Within r²SCAN, the (010) facet of monoclinic Sr₂CoReO₆ (P2₁/c, #14) (11.0 Å thin film) (remark: not the ground state; doubtful) is found to have a surface energy of 1.3 J m⁻².

The (100) surface of KNa2CrO4 (I-42m) (5.7 Å film) was studied in HISS (remark: doubtful: it includes the strain energy of another functional's geometry), where its surface energy equals 0.4 J m⁻².

Within HSE06, the (11-20) surface of SrHOCl (P63mc) (8.2 Å film) is found to have a surface energy of 0.4 J m⁻².

Within r²SCAN, the (100) facet of orthorhombic Ti₂VO₆ (Pnnm, #58) (9.3 Å thin film) is found to have a surface energy of 1.0 J m⁻².

The (010) facet of monoclinic In₂MnZr₂S₆ (C2/m, #12) (16.3 Å thin film) was studied in SevenNet-0 (machine-learned potential) (remark: not the ground state), where its surface energy equals 0.6 J m⁻².

The (100) facet of tetragonal Ga₂SbS₄ (I4/m, #87) (10.8 Å thin film) was studied in PBEsol, where its surface energy equals 0.2 J m⁻².

The (001) facet of orthorhombic Au₂Al (Pnma, #62) (4.4 Å thin film) was studied in r²SCAN, where its surface energy equals 1.2 J m⁻².

The (001) facet of monoclinic Al₂O₃ (P2₁/c, #14) (5.0 Å thin film) was studied in r²SCAN, where its surface energy equals 1.0 J m⁻². Experiment gives Al2O3 (phase not stated) a mean surface energy of 0.905 J/m² (face).

The (001) facet of monoclinic CeRuSn (C2/m, #12) (14.4 Å thin film) was studied in r²SCAN+SOC (remark: doubtful: it includes the strain energy of another functional's geometry), where its surface energy equals 1.2 J m⁻².

The (110) facet of tetragonal Ti₂WNi (P4/mmm, #123) (6.6 Å thin film) was studied in PBEsol, where its surface energy equals 2.6 J m⁻².

Within PBEsol, the (010) surface of Ti2WCo3Ge3 (Amm2) (5.2 Å film) is found to have a surface energy of 2.6 J m⁻².

The (100) surface of Ca2PtO4 (Pbam) (8.6 Å film) was studied in PBEsol, where its surface energy equals 1.9 J m⁻².

The (100) facet of monoclinic Y₂Cu₂O₅ (C2/m, #12) (17.2 Å thin film) was studied in PBEsol, where its surface energy equals 0.7 J m⁻².

Within PBEsol, the (110) facet of tetragonal Ir₂Co (I4/mmm, #139) (9.4 Å thin film) is found to have a surface energy of 3.2 J m⁻².

Within r²SCAN, the (010) surface of Hg3S2Se (Cc) (12.7 Å film) is found to have a surface energy of 0.2 J m⁻².

The (010) facet of monoclinic Y₂Fe₂CSn₂ (C2/m, #12) (10.1 Å thin film) was studied in HSE06 (remark: doubtful: it includes the strain energy of another functional's geometry), where its surface energy equals 0.5 J m⁻².